CuInSn in F-43m; PET-MAD-S 1.6 (machine-learned potential); volume: 21 Å³/atom
Cr4AgZnTe8 in No. 216; r²SCAN+rVV10; volume: 26 Å³/atom
Ti2FeCu in No. 123; DFT (r2SCAN); volume: 13 Å³/atom
GaSb3S2Se2Te2 in Cm; r²SCAN+D3(BJ); volume: 27 Å³/atom
BeMg3Se2Te2 in No. 25; SevenNet-l3i5 (machine-learned potential); volume: 28 Å³/atom
LaHBrI in No. 164; rev-vdW-DF2; volume: 27 Å³/atom
β-krypton(II) fluoride, under 8 GPa; rVV10; volume: 16 Å³/atom
InBAsSb in No. 123; optB88-vdW; volume: 22 Å³/atom
CaLaAuGa in No. 216; DFT-PBEsol; volume: 25 Å³/atom
YScAu2Cd2 in No. 123; DFT-PBEsol; volume: 20 Å³/atom
C14H12N2S4 in No. 2, under 2 GPa; r²SCAN+D3(BJ); volume: 10 Å³/atom
Ga2InPAs2 in Imm2; DFT (r2SCAN); volume: 24 Å³/atom